DFT results

DFT-PBEsol run on (1 0 1) MgSc2Pd3 surface (#123), 9.3 Å thick film finished: calculated band-gap energy = 0.00 eV
TASK run on ordered MgAs1.75P0.25 (#1) finished: calculated band-gap energy = 1.89 eV
optB86b-vdW run on CoPt3 (Pm-3m), (111) surface, 8.8 Å film finished: electronic density of states near the Fermi level (within about 0.2 eV) = 1.564 states/eV per atom, spin polarization ratio near the Fermi energy = -47.90 %, largest local magnetic moment (spin contribution) = 1.996 Bohr magnetons
EV93 run on (1 1 0) La3AuS6 surface (#2), 7.1 Å thick film finished: E_vac − E_CBM = 3.92 eV
DFT-HSE06 run on ordered In2S1.5Se1.5 (#8), neutral V_In center (site 1 of 4), relative to the pure elements, supercell of 30 atoms finished: energy of formation = 4.00 eV
B3PW91 run on PtSSe (R-3m), V substituting for Pt, 1 in 8 (remark: doubtful: the moment doesn't fit the electron count, so bands are partly filled on this k-mesh) finished: calculated maximum gap around the Fermi energy = 0.483 eV, calculated electronic gap between occupied and empty levels = 0.000 eV, net spin magnetization integrated over the cell = 1.25 Bohr magnetons, largest local magnetic moment (spin contribution) = 1.489 Bohr magnetons
DFT-r2SCAN run on (11-20) MgSnF6 surface (#148), 8.0 Å thick film finished: E_vac − E_CBM = 4.22 eV
r2SCAN+D3(BJ)-ATM run on CuSe2Cl (P21/c), sheet, 5 layers finished: energy of cleavage = 0.28 J/m²
DFT-PBEsol run on LaTaN2O (#42), As_N center (6-fold site), substitution level 1/16 finished: calculated maximum gap around the Fermi energy = 0.517 eV, calculated electronic gap between occupied and empty levels = 0.517 eV; vs measured: undoped LaTaN2O (phase not stated): optical gap = 2.0 eV (powder, diffuse reflectance onset)
BEEF-vdW run on (0 0 1) InNiO3 surface (#62), 10.2 Å thick film (remark: doubtful: it includes the strain energy of another functional's geometry) finished: E_surf = 1.14 J/m²
SOGGA run on FeNb2S6 (#12) finished: electronic density of states near the Fermi level (within about 0.2 eV) = 0.379 states/eV per atom, spin polarization ratio near the Fermi energy = -57.09 %, largest local magnetic moment (spin contribution) = 2.213 Bohr magnetons
rVV10 run on ScSbSeTe2 (#12), neutral V_Te center (next to 3 Sb), relative to the pure elements, supercell of 30 atoms (remark: doubtful: it relaxed to a cell whose proportions differ from the given one's by over 8%) finished: energy of formation = 1.32 eV